| crystal | space group | system | method | remark | result |
|---|---|---|---|---|---|
| MnCu3Al4 | P4/mmm | neutral Mn vacancy, 32-atom cell | DFT (r2SCAN) | - | density of states N(E) averaged over approximately EF ± 0.4 eV 0.285 states/eV per atom; degree of spin polarisation around EF -12.99 %; cell spin magnetic moment 8.421 μ_B; largest on-site spin moment 3.045 μ_B |
| Ag₃Pt | I4/mmm, #139 | - | MACE-MPA-0 (machine-learned potential) | - | wavenumber of the lowest-lying optical phonon at the Brillouin zone centre (negative if imaginary) 98.42 1/cm |
| AgCaSr | I4mm, #107 | (100) surface plane, 7.6 Å thick | DFT (r2SCAN) | doubtful: the cells may differ in a second way, such as a distortion that only some of them made, so their differences needn't come from the stated change | work function Φ 2.8 eV |
| Ge₅Mo₂Ti₄ | C2/c, #15 | lead incorporated on the germanium sublattice (next to 2 Ge, 4 Mo and 5 Ti), 1 in every 20 substituted | DFT (r2SCAN) | - | substitutional energy 2.1 eV |
| Br₂HTl | I4/mcm, #140 | (100) surface plane, 14.7 Å thick | DFT (PBEsol) | - | ionization potential 6.0 eV |
| Al₃Cu₃NbTa | P4mm, #99 | - | DFT (r2SCAN) | - | unit-cell parameter a 3.844 Å; c-axis length 7.924 Å |
| NbSi₆Ti₂ | C222, #21 | (001) surface plane, 19.7 Å thick | hybrid DFT (HSE06) | - | calculated bandgap energy 0.0 eV |
| Sr3Sc2Cu2O5Se2 | I4/mmm | S substituting for Se, 1 in 4 | PET-MAD-S 1.6 (machine-learned potential) | - | substitutional energy -0.2 eV |